F6FrRu (No. 148) / HISS / calculated band gap 5.02 eV
NbMn4Al (F-43m) / MS-B86bl (remark: doubtful) / ΔH_f -0.13 eV/atom
Al2CF2 (No. 164) / PET-MAD-S 1.6 (machine-learned potential) / lowest zone-center optical phonon frequency (negative if imaginary) 145.2 cm-1
AgAlBr6Rb2 (No. 225) / GGA-PBEsol (remark: doubtful) / direction-averaged optical dielectric constant 4.161 / mean long-wavelength refractive index 2.040
Ca2Cl5Rb (No. 71) / r²SCAN / calculated band gap 5.36 eV
Ba2O6RuSc (No. 225) / HSE (remark: not the ground state) / V/N 13.3 Å3/atom
Ag2AuZn (No. 123) / GGA-PBEsol / ΔH_f -0.10 eV/atom
CKO3 (No. 167) / LDA / ΔH_f -1.59 eV/atom
CaHgI2 (No. 166) / r²SCAN / a-axis lattice constant 4.473 Å / c lattice constant 30.05 Å / ρ 4.730 g/cc / average nearest-neighbor distance ⟨d_NN⟩ 3.387 Å
In2SnS (R-3m) / HSE03 / density of electronic states g(E) within roughly 0.2 eV on either side of the Fermi level 0.397 states/eV per atom / ⟨v_F⟩ 9.274 10⁵ m/s / C11 54.45 GPa / C12 49.33 GPa / C13 40.27 GPa / C33 57.22 GPa
AsGa4Sb3 (No. 160) / GGA-PBEsol / ΔH_f -0.15 eV/atom
BiI6InRb2 (No. 148), (11-20) biaxial strain, ε = -2.4% / r²SCAN / lowest zone-center optical phonon frequency (negative if imaginary) 14.36 cm-1